First-principles data

Sc4Te5S (C2/m), temp. 600 K by r²SCAN+rVV10 -> median free path (heat carriers) 12 nm, median speed (heat carriers) 1.8 km/s, median lifetime (heat carriers) 7.1 ps
Co3MnSe4 (P-43m), at 600 K by r2SCAN -> median free path (heat carriers) 37 nm, median speed (heat carriers) 1.9 km/s, median lifetime (heat carriers) 15 ps
FeBa2SbO6 (Fm-3m), temp. 600 K by r²SCAN+U -> median free path (heat carriers) 16 nm, median speed (heat carriers) 3.3 km/s, median lifetime (heat carriers) 4.5 ps
AlInZnS4 (I-4), temp. 600 K by r2SCAN -> median free path (heat carriers) 75 nm, median speed (heat carriers) 2.7 km/s, median lifetime (heat carriers) 22 ps